Simulation summary

Compound; Space group; System; Theory; Result
tetragonal copper indium gallium telluride (Cu2InGaTe4); I-4; -; MS0; formation energy -0.28 eV/atom
tetragonal intermetallic Ti2NbMg; P4/mmm; on the lattice of Ti2NbIn; DFT-r2SCAN; "density of electronic states g(E) within roughly 0.2 eV on either side of the Fermi level 1.240 states/eV per atom; mean magnitude of the group velocity on the Fermi surface 2.674 10⁵ m/s; intraband plasma frequency ωp (isotropic average) 4.098 eV; bare in-plane plasma frequency ωp,ab 4.253 eV; c-axis unscreened plasma energy 3.768 eV; bulk resistivity × MFP, directional mean 9.661 10⁻¹⁶ Ω m²"